We ran r2SCAN on the Cu-Sn pair (CuGa–SnGa) in zinc-blende gallium arsenide in F-43m, No. 216 (most favourable atomic arrangement for each defect charge) and found that its transition level above valence band (0/-1) is 0.20 eV, its pressure coefficient of the transition level's height above the valence band (0/-1) is 1 meV/GPa and its pressure coefficient of the transition level's depth below the conduction band (0/-1) is 110 meV/GPa.
We ran LAK with a full core hole on r2SCAN geometries on an O atom (neighbours Ga at 1.84 Å (which has 4 O), In at 2.09 Å (5 O), In at 2.30 Å (6 O)) in amorphous In-Ga mixed oxide with a molar In-to-Ga ratio of 3:1 (melt-quench model no. 8, without defects, 1 eV smearing, energy calibration from the experimental ZnO peak position) (remark: such values missed their lab check; a learned potential made the glass) and found that its onset of the O K-edge absorption (where the cross-section reaches 0.25 Mb) is 531.48 eV, its centroid of the O K-edge absorption (over 528 to 548 eV) is 538.48 eV, its peak energy of the O K-edge absorption (1st of 3 peaks) is 533.5 eV, its peak energy of the O K-edge absorption (2nd of 3 peaks) is 537.0 eV and its peak energy of the O K-edge absorption (3rd of 3 peaks) is 539.9 eV.
When solid Pb(C13H22NS2)2 (C13H22NS2 has SMILES S=C([S-])N(C1CCCCC1)C1CCCCC1) (molecular solid crystallizing in P21/c, primitive cell containing 4 formula units) is calculated with PBE0-D4//rev-vdW-DF2 (remark: the same calculation in rev-vdW-DF2 missed its lab check on differences between like compounds), the static sublimation energy (no vibrations) is 198.1 kJ/mol, the sublimation enthalpy at 298 K (estimated as the static energy minus 2RT) is 193.1 kJ/mol and the D4 dispersion part of the static sublimation energy is 211.4 kJ/mol.
When a near-interface H_i at the GaN(0001)/Al2SiO5 interface (0.3 Å inside GaN from interface 2, where its N face (000-1) meets Al2SiO5, charge +1 geometry bonded to 1 N, charge -1 geometry bonded to 1 Si) is calculated with HSE06 (remark: one site in one model; one charge is only metastable; the H stays a proton, with its electrons on the stack's own atoms; this method missed its lab check; includes rebonding), the vertical level above valence band of GaN (charge 0 to +1) is 1.52 eV, the relaxation energy after the vertical transition (charge 0 to +1) is 2.26 eV and the mass-weighted displacement ΔQ between the charge states (+1/0) is 9.7 amu^½ Å.
When Se on Zn's site in zinc-blende ZnSe in F-43m (charge +2, atom: Se with 4 Se at 2.56 to 2.60 Å, part of the defect) is calculated with r2SCAN, the Bader charge of Se (ground state) is 0.36 e.
When Ni substituting for Al (NiAl) in normal spinel magnesium aluminate is calculated with r2SCAN, the Bader charge of the Ni atom (defect charge +1) is 1.56 e, the Bader charge of the Ni atom (defect charge 0) is 1.44 e and the Bader charge of the Ni atom (defect charge -1) is 1.25 e.
When a Si vacancy decorated with 3 H atoms near the interface of SiO2 on Si-strained Si0.75Ge0.25(001) (3.5 Å from interface 1 on the Si0.75Ge0.25 side) is calculated with HSE06 (remark: one site in one model; a nearby site is lower; a lower state of another sort isn't counted; includes a wider rearrangement of the stack; not checked against measurements), the binding energy (positive if bound) relative to 3 free H atoms (charge 0 before and after) is 9.01 eV, the binding energy (positive if bound) relative to 3 free H atoms (charge -1 before and after) is 8.89 eV, the binding energy (positive if bound) relative to 3 free H atoms (Fermi level at the VBM of Si0.75Ge0.25) is 9.01 eV and the binding energy (positive if bound) relative to 3 free H atoms (Fermi level at mid-gap of Si0.75Ge0.25) is 8.98 eV.
We ran r2SCAN on a Zn atom (bonded to 4 O; 2.73 Å from the defect) at an O vacancy (charge +2; the missing O was bonded to 1 In, 2 Ga and 1 Zn; nearest metals In at 2.4 Å, Ga at 2.5 Å, Zn at 2.7 Å, Ga at 2.8 Å and Zn at 3.2 Å) in amorphous oxide with a metal composition of In:Ga:Zn = 1:4:1 (remark: such values missed their lab check; a learned potential made the glass; includes a lasting rearrangement of the glass) and found that its quadrupole coupling C_Q of ⁶⁷Zn is 38.9 MHz and its field-gradient asymmetry η is 0.51.
When an O atom (bonded to 3 Ga; 2.97 Å from the defect) at interstitial H (charge +1; as a hydroxyl; nearest metals Zn at 2.2 Å, Zn at 2.6 Å, Ga at 2.7 Å, Ga at 2.8 Å and In at 2.9 Å) in amorphous oxide with a metal composition of In:Ga:Zn = 1:2:1 is calculated with LAK on r2SCAN geometries (remark: such values missed their lab check; a learned potential made the glass; the sign means little, as η is near 1), the quadrupole coupling C_Q of ¹⁷O is 5.30 MHz.
We ran PBEsol on the band of the bend of NH bonded to Hf and Si (one mode per cell) at the reacting site after the step N-H* + N-Hf(NH2)3* → (N)2Hf(NH2)2* + NH3 (earlier: HfCl4 binds at N-H and loses Cl as HCl, then NH3 replaces the grafted group's Cl with NH2, releasing HCl (three times)) on β-Si3N4(0001) functionalized with NH2 at 6.0/nm² and NH at 6.0/nm² (in-plane cell area of 1.5 nm²) (remark: such values missed their lab check in r2SCAN+rVV10; the product may have lower forms) and found that its harmonic wavenumber is 1004 cm-1.
We ran r2SCAN+rVV10 on the band of the skeletal bend at C bonded to two C and N (mixed with the skeletal bend at CH bonded to two C; skeletal bend at Hf bonded to N and six O; the 3rd highest in wavenumber of 3 such; one mode per cell) at the reacting site after the step OH* + aniline → NHPh* + H2O on hydroxylated monoclinic HfO2(-111) slab carrying 2.3 bridging and 2.3 terminal OH groups per square nanometer (in-plane cell area of 1.3 nm²) (remark: such values missed their lab check in r2SCAN+rVV10; the product may have lower forms) and found that its harmonic wavenumber is 496 cm-1 and its harmonic wavenumber with D in place of H is 449 cm-1.
We ran r2SCAN ΔSCF on the Al-vacancy pair (AlY–VY) in C-type yttrium oxide (charge -3, on the Y site with 6 O at 2.28 Å and the Y site with 6 O at 2.25 to 2.33 Å, atom: O with 3 Y at 2.14 to 2.25 Å, 2.6 Å from the defect) (remark: such values missed their lab check) and found that its core-level O 1s binding-energy shift (relative to the perfect crystal) is -1.46 eV, its initial-state part of the O 1s shift (relative to the perfect crystal) is -1.46 eV and its final-state (screening) part of the O 1s shift (relative to the perfect crystal) is 0.00 eV.